Within PBE0-D3(BJ)//ωB97X-D3(BJ), the gas-phase dissociative electron attachment e⁻ + GeMe3(NMe2) → GeMe2(NMe2) + CH3⁻ (remark: not checked against measurements) is found to have a thermochemical onset at 0 K of 3.24 eV.
Na on C's site in 3C-SiC in F-43m (charge +3, Na relaxed off the site, no free-carrier scattering, 1e20 defects/cm³) was studied in r2SCAN + T-matrix and Boltzmann transport (remark: this method missed its lab check on dopants that give free carriers; rough, as an atom is too loosely held to be harmonic), where its average mass-only phonon-defect scattering rate at 2 THz equals 0.010 ns⁻¹, its average mass-only phonon-defect scattering rate at 3 THz equals 0.055 ns⁻¹, its average mass-only phonon-defect scattering rate at 4 THz equals 0.19 ns⁻¹, its average mass-only phonon-defect scattering rate at 6 THz equals 1.3 ns⁻¹, its average mass-only phonon-defect scattering rate at 8 THz equals 6.8 ns⁻¹ and its average mass-only phonon-defect scattering rate at 12 THz equals 6.2 ns⁻¹.
the reaction Rh(C2H4)2Cp(g) + 2 Al(C2H5)3(g) → RhAl(s) + Al(C2H5)2Cp(g) + 5 C2H4(g) + C2H6(g) + H2(g) was studied in CCSD(T) with measured sublimation enthalpies and rev-vdW-DF2's formation energy of the solid, where its 298 K reaction enthalpy equals -0.64 eV.
an isolated pair of neutral S and Ga atoms (lowest electronic state found, classical scattering by the repulsive part of the potential, by centre-of-mass energy) was studied in scalar-relativistic PBE0 (remark: not checked against measurements), where its diffusion cross section at 100 eV equals 3.21 Å², its diffusion cross section at 300 eV equals 1.88 Å², its diffusion cross section at 1000 eV equals 0.981 Å² and its diffusion cross section at 3000 eV equals 0.463 Å².